Calculated properties

hybrid DFT (HSE06) predicts that SrGa2As2O7 (space group R32) (remark: or more) has a HSE06 conduction-band effective mass in the heavy-mass direction of 50 m₀.